We ran r²SCAN on Sc3Ti3N5 in P21/c and found that its net magnetization is 0.0 Bohr magnetons per atom.